First-principles data

r2SCAN+rVV10//rev-vdW-DF2 gives Al(Me-amd)Cl adsorbed on Al-terminated Ni2Al3(10-11) (Me-amd: N,N'-dimethylacetamidinate) (remark: the same calculation in rev-vdW-DF2 missed its lab check) a formation energy (against Al(s), CH4(g), NH3(g), HCl(g) and H2(g)) of 0.37 eV.
HISS gives Ge on Si's site near the interface of SiO2 on Si(001) (model 3) (1.6 Å into the amorphous SiO2 from interface 2, at a site bonded to 4 O, Fermi level at the VBM of Si, against Ge and Si) (remark: one site in one model; not checked against measurements) a formation energy (charge 0) of 3.90 eV.
optB88-vdW//rev-vdW-DF2 gives SiH2Cl adsorbed on Si-terminated MnP-type RhSi(011) (axes b < a < c) precovered with 8.8 Cl per nm² (1.58 nm² cell) (remark: the same calculation in rev-vdW-DF2 missed its lab check on clean surfaces; the layer rearranges into a higher form than its reference, and a lower one may exist; an adsorbed state may be short-lived) a formation energy (against SiH4(g), HCl(g) and H2(g)) of -1.37 eV and a change in adsorption energy from the clean surface (positive if weaker) of 0.72 eV.
r²SCAN predicts that a near-interface carbon interstitial in SiO2/4H-SiC(1-100) (1.0 Å into the amorphous SiO2 from interface 2, bonded to 1 C + 1 O at charge +2, bonded to 1 C + 1 O + 1 Si at charge -2, Fermi level at the VBM of 4H-SiC, against graphite) (remark: one site in one model; not converged with the cell's size; not checked against measurements) has a formation energy (charge -2) of 7.98 eV.
HISS predicts that an interstitial H defect in the near-interface region of an amorphous Al2O3/monolayer MoS2 stack (0.1 Å into the monolayer MoS2 from interface 2, bonded to 1 O at charge +1, bonded to 1 Al at charge -1, Fermi level at the VBM of monolayer MoS2, against H2 molecules) (remark: one site in one model; not checked against measurements) has a formation energy (charge -1) of 3.71 eV.
HSE predicts that an O vacancy holding one H in amorphous In-Y oxide (In:Y = 5:1) (mean over sites, Fermi level at the conduction band minimum, against ½O2 and ½H2) (remark: a learned potential made the glass; not checked against measurements; some of its traps are shallow in r2SCAN, and may ionise in a larger cell) has a formation energy (charge -1) of 4.69 eV.
rev-vdW-DF2 predicts that atomic Si adsorbed on Si-terminated tetragonal MoSi2(112) precovered with 14.5 O per nm² (1.24 nm² cell) (remark: this method missed its lab check on clean surfaces; the surface itself rearranges; the layer rearranges into a higher form than its reference, and a lower one may exist; the layer has a lower arrangement that the search missed; may include a further rebuilding of the surface) has a formation energy (against SiH4(g) and H2(g)) of 0.86 eV and a change in adsorption energy from the clean surface (positive if weaker) of 1.04 eV.
HSE gives Ti on Hf's site near the interface of monoclinic HfO2(001) on amorphous SiO2 (0.8 Å into the monoclinic HfO2 from interface 2, at a site bonded to 7 O, Fermi level at the VBM of monoclinic HfO2, against hcp Ti and hcp Hf) (remark: one site in one model; a lower electronic state wasn't relaxed; a hybrid's energy for a metal is a doubtful reference; not checked against measurements) a formation energy (charge -2) of 12.19 eV.
HISS predicts that substitutional In on an Al site near the amorphous Al2O3/amorphous InGa3Zn2O8 interface (5.2 Å into the amorphous Al2O3 from interface 1, at a site bonded to 6 O, Fermi level at the VBM of amorphous InGa3Zn2O8, against tetragonal In and fcc Al) (remark: one site in one model; a hybrid's energy for a metal is a doubtful reference; not checked against measurements) has a formation energy (charge 0) of 4.88 eV.
r2SCAN+rVV10//rev-vdW-DF2 predicts that atomic aluminum adsorbed on rhodium (111) with aluminum preadsorbed at 11.9 atoms/nm² (surface cell area 1.01 nm²) (remark: the same calculation in rev-vdW-DF2 missed its lab check on clean surfaces; the surface itself rearranges; the layer rearranges into a higher form than its reference, and a lower one may exist; the search may have missed a lower arrangement of the layer; the slab's lower magnetic state isn't used) has a formation energy (against Al(s)) of -0.87 eV and a change in adsorption energy from the clean surface (positive if weaker) of 0.20 eV.
RPBE//rev-vdW-DF2 predicts that Zr(CH3C(CH2)CH3)Cp2Cl adsorbed on Al-terminated D023-ZrAl3(110) (remark: the same calculation in rev-vdW-DF2 missed its lab check) has a formation energy (against Zr(s), CH4(g), HCl(g) and H2(g)) of 13.74 eV.
rev-vdW-DF2 predicts that SiH2CH3 adsorbed on the W-precovered (18.5 nm⁻²), Si-terminated (112) surface of tetragonal WSi2 (surface cell area 1.24 nm²) (remark: this method missed its lab check on clean surfaces; an adsorbed state may be short-lived; the layer is metastable) has a formation energy (against CH4(g), SiH4(g) and H2(g)) of -2.77 eV.
HISS predicts that an O vacancy near the interface of HfO2/SiO2 on Si0.75Ge0.25(001) strained to Si (1.3 Å into the amorphous SiO2 from interface 1, the upper (001) face of Si0.75Ge0.25 against SiO2, at a site bonded to 2 Si, Fermi level at the VBM of Si0.75Ge0.25, against O2 molecules) (remark: one site in one model; not converged with the cell's size; not checked against measurements) has a formation energy (charge +2) of 6.97 eV and a formation energy (charge +1) of 7.20 eV.
rev-vdW-DF2 gives CHOH adsorbed on Mo(110) precovered with 5.3 I per nm² (1.12 nm² cell) (remark: this method missed its lab check on clean surfaces) a formation energy (against CH4(g), H2O(g) and H2(g)) of 1.61 eV.
r2SCAN+rVV10//rev-vdW-DF2 predicts that AlH(CH3) adsorbed on Al/Co-terminated CoAl(110) precovered with 14.3 Al per nm² (0.91 nm² cell) (remark: the same calculation in rev-vdW-DF2 missed its lab check on clean surfaces; the slab's lower magnetic state isn't used) has a formation energy (against Al(s) and CH4(g)) of -0.06 eV and a change in adsorption energy from the clean surface (positive if weaker) of 1.72 eV.
RPBE//rev-vdW-DF2 predicts that atomic H adsorbed on Si-terminated CoSi2(111) precovered with 10.8 H per nm² (1.12 nm² cell) (remark: the same calculation in rev-vdW-DF2 missed its lab check on clean surfaces) has a formation energy (against H2(g)) of -0.18 eV and a change in adsorption energy from the clean surface (positive if weaker) of 0.09 eV.
HSE06 (relaxed in HSE06) predicts that F_O in a-InGaZnO4 (O site, originally CN = 3 with r(O–In) = 2.05, 2.06, 2.12 Å, E_C − E_F = 0, w.r.t. ½F2 and ½O2) (remark: a learned potential made the glass; not checked against measurements; one site in one model; includes a lasting rearrangement of the glass) has a formation energy (charge -1) of 1.21 eV.
RPBE//rev-vdW-DF2 gives SiH2CH3 adsorbed on Si-terminated IrSi(011) (axes b < a < c) precovered with 8.9 CH3 per nm² (surface cell area 1.57 nm²) (remark: the same calculation in rev-vdW-DF2 missed its lab check on clean surfaces; the layer has a lower arrangement that the search missed) a formation energy (against CH4(g), SiH4(g) and H2(g)) of 1.09 eV and a change in adsorption energy from the clean surface (positive if weaker) of 1.67 eV.
rev-vdW-DF2 predicts that MoBr* on Mo3Si(110) (Si-terminated) with 8.9 O per nm² pre-adsorbed (surface cell area 1.35 nm²) (remark: this method missed its lab check on clean surfaces; the surface itself rearranges; the layer rearranges into a lower form than its reference) has a formation energy (against Mo(s), HBr(g) and H2(g)) of -0.74 eV and a change in adsorption energy from the clean surface (positive if weaker) of 0.18 eV.
RPBE//rev-vdW-DF2 predicts that NiCl adsorbed on the N(CH3)2-precovered (3.5 nm⁻²), Ni/Si-terminated NiSi(111) surface (surface cell area 1.16 nm²) (remark: the same calculation in rev-vdW-DF2 missed its lab check on clean surfaces) has a formation energy (against Ni(s), HCl(g) and H2(g)) of -1.05 eV and a change in adsorption energy from the clean surface (positive if weaker) of 0.57 eV.
HSE gives H at an interstitial site in amorphous In-Sn oxide (In:Sn = 5:1 at. ratio) (site-averaged, E_F at the CBM, relative to ½H2) (remark: a learned potential made the glass; not checked against measurements) a formation energy (charge +1) of -1.34 eV and a formation energy (charge -1, counting only the hydride at -1) of 1.63 eV.
RPBE//rev-vdW-DF2 predicts that HCOO on Ir(111) with 2.5 Me-amd nm⁻² preadsorbed (1.61 nm² cell, Me-amd: N,N'-dimethylacetamidinate) (remark: the same calculation in rev-vdW-DF2 missed its lab check on clean surfaces) has a formation energy (against H2O(g), CH4(g) and H2(g)) of 2.16 eV.
rev-vdW-DF2 gives Pt(cyclo[CH2CH2CHCHCH2CHCHCH]) adsorbed on Pt(111) (remark: this method missed its lab check) a formation energy (against Pt(s), CH4(g) and H2(g)) of 6.74 eV.
r2SCAN+rVV10//rev-vdW-DF2 gives NH2NH* on tmm-precovered Ru(0001) (2.0 tmm/nm²) (1.02 nm² cell, tmm: trimethylenemethane) (remark: the same calculation in rev-vdW-DF2 missed its lab check on clean surfaces) a formation energy (against NH3(g) and H2(g)) of 0.29 eV and a change in adsorption energy from the clean surface (positive if weaker) of 0.24 eV.
HISS gives interstitial H near the interface of Si3N4 on the polar faces of GaN (2.5 Å into the GaN from interface 2, the N face, (000-1), of GaN against Si3N4, bonded to 1 N at charge +1, bonded to 2 Ga at charge -1, Fermi level at the VBM of GaN, against H2 molecules) (remark: one site in one model; not checked against measurements) a formation energy (charge +1) of -2.10 eV and a formation energy (charge -1) of 4.88 eV.
RPBE//rev-vdW-DF2 predicts that CH2C* on Al3Ti(110) (Al-terminated) with 10.7 C per nm² pre-adsorbed (surface cell area 1.4 nm²) (remark: the same calculation in rev-vdW-DF2 missed its lab check on clean surfaces; the surface itself rearranges; the layer rearranges into a lower form than its reference; the layer has a lower arrangement that the search missed; may include a further rebuilding of the surface) has a formation energy (against CH4(g) and H2(g)) of 2.34 eV.
RPBE//rev-vdW-DF2 predicts that AlH(CH3)/NiAl(100) (Al-terminated) (remark: the same calculation in rev-vdW-DF2 missed its lab check) has a formation energy (against Al(s) and CH4(g)) of -0.52 eV.
HISS predicts that chlorine substituting for oxygen in amorphous gallium zinc oxide with Ga:Zn = 1:2 (O site, originally CN = 3 with r(O–Ga) = 1.86, 1.88 Å and r(O–Zn) = 1.96 Å, E_C − E_F = 0, w.r.t. ½Cl2 and ½O2) (remark: a learned potential made the glass; not checked against measurements; one site in one model; includes a lasting rearrangement of the glass) has a formation energy (charge +1) of 2.93 eV and a formation energy (charge -1) of 2.98 eV.
HSE predicts that a Ga vacancy near the interface of Al2O3 on As-terminated In0.5Ga0.5As(001) (2.4 Å into the In0.5Ga0.5As from interface 1, the upper As-terminated (001) face of In0.5Ga0.5As against Al2O3, at a site bonded to 4 As, Fermi level at the VBM of In0.5Ga0.5As, against α-Ga) (remark: one site in one model; the defect moves or rebonds away from this site; a hybrid's energy for a metal is a doubtful reference; not checked against measurements) has a formation energy (charge +1) of 1.80 eV.
r2SCAN+rVV10//rev-vdW-DF2 predicts that Me-amd adsorbed on Si-terminated NiSi2(111) precovered with 15.6 Si per nm² (1.15 nm² cell, Me-amd: N,N'-dimethylacetamidinate) (remark: the same calculation in rev-vdW-DF2 missed its lab check on clean surfaces; the surface itself rearranges; the layer rearranges into a lower form than its reference) has a formation energy (against CH4(g), NH3(g) and H2(g)) of 3.17 eV.
RPBE//rev-vdW-DF2 gives Ru(C2H5)F4 on the Al/Ru-terminated (110) surface of RuAl (remark: the same calculation in rev-vdW-DF2 missed its lab check; some starts fell apart, so it may be short-lived) a formation energy (against Ru(s), CH4(g), HF(g) and H2(g)) of 1.76 eV.
HSE predicts that H interstitial near the amorphous Al2O3/amorphous Si3N4 interface (host a-Al2O3, depth from interface 2: 0.5 Å, bonded neighbors: 1 O at q = +1, 2 Al at q = -1, Fermi level: VBM of a-Si3N4, reservoir: H2 molecules) (remark: one site in one model; its depth differs with its charge; not checked against measurements) has a formation energy (charge +1) of -0.89 eV and a formation energy (charge -1) of 2.72 eV.